[GGA-PBE] hexagonal NbMoN2 (P63/mmc, no. 194), (0001) in-plane biaxial strain of +1.5%: atomic volume = 10.7 Å³ per atom
[GGA-PBE] cubic FeIrMn2 (Fm-3m, no. 225), -1% strain applied along the [001] axis: atomic volume = 12.7 Å³ per atom